Simulation summary

Formula; System; Theory; Remark; Initial-state gallium 1s core-electron binding energy minus its mean value in the film without defects [eV]; Ga 1s binding energy shift in the initial-state approximation, relative to the same atom without the defect [eV]
amorphous InGaZnO₄ quenched at 3 K/ps; "Ga atom (bonded to 4 O; 3.99 Å from the defect) at interstitial H (charge +1; as a hydroxyl; nearest metals Zn at 2.3 Å, Ga at 2.4 Å, In at 2.5 Å, In at 2.8 Å and Zn at 3.0 Å)"; DFT (r2SCAN); "not checked against measurements; a learned potential made the glass; includes a lasting rearrangement of the glass; without the cell's charged background, about 0.2 eV higher per unit of positive charge; with the core hole its sign may differ"; 0.02; 0.02